- α-cristobalite SiO2(101) surface with 4.9 single silanol groups per nm², band of the O-H stretch of hydrogen-bonded OH bonded to Hf and Si (one mode per cell) at the reacting site before the step O-HfCl3* + tBuOH → O-HfCl2(OtBu)* + HCl (earlier: HfCl4 binds at O-H and loses Cl as HCl), 1.6 nm² cell: r2SCAN+rVV10 (remark: such values missed their lab check in r2SCAN+rVV10) harmonic wavenumber 3537 cm^-1, harmonic wavenumber ν̃ of the deuterated analogue (D instead of H) 2576 cm^-1
- diffusion of the Si vacancy along the coincidence interface of tetragonal WSi2(110) with Ta-terminated WC-type TaN(0001), matched at 4:9 surface cells, rotated by 0.2°, TaN strained by 3.1% and 2.3%: DFT (r2SCAN) (remark: this method missed its lab check; an idealized interface) migration barrier in the easiest direction minus the bulk's, plus the segregation energy -0.52 eV
- copper dialuminide (CuAl2) (I4/mcm, No. 140), sulfur atoms randomly occupying aluminum lattice sites, 2.9 per 100 lattice sites, or 4% of the Al sites: LDA on PBEsol geometries (remark: many defects may have changed form on relaxing) density of states at the Fermi level 0.32 states/(eV atom)
- outward diffusion of N at the Si-terminated ZrSi2(021) surface, axes c < a < b, the most weakly bound atom of an adsorbed layer of 9.8 N atoms/nm² (6 per cell), with the others left on the surface, from its most stable site 2.58 to 5.16 Å deep to that up to 2.58 Å deep: rev-vdW-DF2 + harmonic transition-state theory (remark: not checked against measurements; the layer reconstructs the surface, and other reconstructions may be lower) log₁₀(k/s⁻¹) at 200 °C 7.6, log₁₀(k/s⁻¹) at 300 °C 8.5, log₁₀(k/s⁻¹) at 400 °C 9.2
- regular Si-Si bond with added NH near the interface of SiO2 on Si(001), 0.2 Å into the amorphous SiO2 from interface 2: HISS (remark: one site in one model; one charge is only metastable; a lower structure may be missing; the same calculation in HSE06 missed its lab check) (+2/+1) charge transition level above the Si VBM -0.05 eV, (+2/0) charge transition level above the Si VBM -0.57 eV, (+1/0) charge transition level above the Si VBM -1.09 eV
- gaseous TeH(NEt2), name: (diethylamido)hydridotellurium: ωB97X-D3(BJ) vibrational zero-point energy 3.991 eV
- a-In-Ga-O (cation ratio In:Ga = 1:5), nearest metal to an H on metal at interstitial H (charge -1): LAK ΔSCF on r2SCAN geometries (remark: not checked against measurements; a learned potential made the glass; some sites include a lasting rearrangement of the glass; most sites probably have a lower form) dispersion (1 s.d.) of gallium 2p core-level shifts among the 29 such sites occupied by gallium 0.24 eV
- amorphous InGaZnO4 (cooled at 3 K/ps), O atom (bonded to 2 In and 2 Ga; to 2 In and 1 Ga without the defect; 2.99 Å from the defect) at an O vacancy holding one H (charge -1; as H on metal; the missing O was bonded to 2 In and 2 Zn; nearest metals In at 1.7 Å, Zn at 1.9 Å, In at 2.1 Å, Zn at 2.4 Å and Ga at 3.4 Å): DFT (r2SCAN) (remark: not checked against measurements; a learned potential made the glass; it may ionize in a larger cell; metals trap two of the electrons, and in HSE06 such forms are almost never as stable as charge +1; without the cell's charged background, about 0.2 eV higher per unit of positive charge; with the core hole its sign may differ) initial-state ΔBE(O 1s) vs. the O mean in the defect-free film 0.35 eV, initial-state O 1s core-level shift (CLS) from the same atom's binding energy in the pristine structure 0.34 eV
- bare zinc-blende ZnS(110), surface S atom (bonded to 3 O of the adsorbate; 1.1 Å above the adsorbate-free surface's top heavy atom) beside reacted O3 (split into 3 × O (on S and Zn)), coverage 0.82 per nm²: PBEsol ΔSCF on r2SCAN+rVV10 geometries (remark: its lab check passed, but had no case like this; other products may be lower) S 2p3/2 binding energy (referenced to the vacuum level of the adsorbate-free surface, calibrated to one measured line) 171.83 eV, sulfur 2p3/2 core-electron binding energy shift (ΔCEBE) from the same level in the substrate 4.66 eV
- LaAlO3 with an amorphous structure, reaction Al-O + NH3 → Al-NH2 + H-O of one molecule with one Al-O bond, lowest found in a search over such bonds: rev-vdW-DF2 on r2SCAN+rVV10 geometries (remark: the same calculation in r2SCAN+rVV10 missed its lab check on reaction energies; a learned potential made the glass; the search is unsure in glasses with a metal) energy of the product minus that of the free molecule plus the empty glass 0.15 eV
- amorphous oxide with a metal composition of In:Ga:Zn = 10:1:1, O atom (bonded to 2 In and 1 Ga; 2.77 Å from the defect) at an O vacancy holding one H (charge -1; as H on metal; the missing O was bonded to 2 In and 1 Ga; nearest metals In at 1.6 Å, In at 2.1 Å, Ga at 2.4 Å, Zn at 3.6 Å and In at 3.9 Å): DFT (r2SCAN) (remark: such values missed their lab check; a learned potential made the glass; it may ionize in a larger cell; metals trap two of the electrons, and in HSE06 such forms are almost never as stable as charge +1) ¹⁷O quadrupole coupling constant (C_Q) -2.68 MHz, electric field gradient asymmetry parameter 0.76
- gas-phase ligand-exchange reaction RuH3(O)F + SiH4 → RuH4(O) + SiH3F: PW6B95-D3(BJ)//ωB97X-D3(BJ) (remark: not checked against measurements; a species has a lower, rearranged form) heat of reaction ΔH at 298 K -138.1 kJ mol⁻¹
- m-hafnium(IV) oxide, Ta_Hf–Sn_Hf, net spin 1 μB at charge 0 and 0 μB at charge -1: DD-r2SCAN (remark: one charge is never the lowest (negative U); the host also self-traps holes; such values missed their lab check) FWHM at 0 K of the luminescence from hole capture by a centre of charge -1 0.59 eV
- pristine Cu(111) after an uptake of 9.1 O atoms nm⁻², recoil ejection of O from the surface, kick along the outward normal to the O atom, which has 4 O-Cu bonds to the surface and lies 1.45 Å below the highest atom, 0.66 nm² cell at 0 K, one trajectory after a recoil of 7.426 eV: r2SCAN molecular dynamics O height change z(5.8 fs) − z(0) 0.54 Å, O height change z(12.15 fs) − z(0) 1.07 Å, O height change z(18.14 fs) − z(0) 1.51 Å, O height change z(26.28 fs) − z(0) 2.05 Å, O height change z(35.59 fs) − z(0) 2.57 Å, O height change z(46.14 fs) − z(0) 3.07 Å
- alpha-aluminum(III) oxide, Ca_Al–C_Al, charge -1, spin 1/2, about C1 symmetry, nucleus: Al with 6 O at 1.80 to 2.10 Å, 3.16 Å from the atom with the most spin: PBEsol on HSE06 geometries ²⁷Al quadrupolar coupling constant 5.22 MHz, N↑ − N↓ in the atom's Voronoi cell 0.009 electrons
- amorphous In-Zn oxide (In:Zn = 1:2), O atom (bonded to 4 Zn; 3.76 Å from the defect) at an O vacancy holding two H (charge 0; as two H on metals; the missing O was bonded to 1 In and 3 Zn; nearest metals Zn at 1.8 Å, In at 1.8 Å, Zn at 2.2 Å, Zn at 2.7 Å and In at 3.2 Å): LAK on r2SCAN geometries (remark: such values missed their lab check; a learned potential made the glass) ¹⁷O quadrupole coupling constant (C_Q) 1.54 MHz